crystal & symmetry & case & method & remark & result & measured \\
\hline
LaPd₂Si₂ (lanthanum palladium silicide) & I4/mmm, no. 139 & +1.5% biaxial strain in the (001) plane, other dimensions held & CHGNet 0.3.0 (machine-learned potential) & - & strain energy per atom 6.018 meV atom⁻¹; average in-plane stress (tensile positive) 3.622 GPa & - \\
wurtzite cadmium monosulfide & - & -1% biaxial strain in the (0001) plane & HSE06@PBE & - & theoretical VBM–CBM gap 2.1 eV & unstrained CdS (P63mc): band gap 2.4 eV (bulk) \\
Zn2Hg6SeSTe6 & R3m & - & PET-OMat-S (machine-learned potential) & - & G_H 14.05 GPa; Young's modulus (Voigt–Reuss–Hill average) 37.43 GPa; C11 61.03 GPa; C12 28.49 GPa; C13 22.26 GPa; C33 66.38 GPa & - \\
TiNi₂Sb (titanium nickel antimonide) & P6₃/mmc, no. 194 & - & SevenNet-0 (machine-learned potential) & without LO-TO splitting & highest optical phonon frequency at Γ 188 1/cm & - \\
Al8P5As3 & Pm & - & DFT (LDA) & doubtful & CBM effective mass 0.32 m_e & - \\
Cs₂MoNaF₆ (cesium molybdenum sodium fluoride) & Fm3̄m, no. 225 & +2.4% biaxial strain in the (111) plane, other dimensions held & HSE06@PBE & - & magnetic moment 0.3 μB per atom & - \\
ordered Mg₀.₄Zn₀.₆O & Imm2, no. 44 & +1% biaxial strain in the (001) plane & DFT (PBEsol) & - & average volume per atom 12 Å^3/atom & - \\
SnO & Pmn21 & -2.4% biaxial strain in the (010) plane & DFT (LDA) & - & theoretical direct band gap 1.716 eV & unstrained SnO (P4/nmm): smallest direct gap 2.27 eV \\